First-principles data

Formula & Symmetry & Functional & Total DOS at the Fermi energy calculated with SOC [per eV per atom] \\
\hline
Sr2Pd4Sb3 & Cmce & r2SCAN & 0.34 \\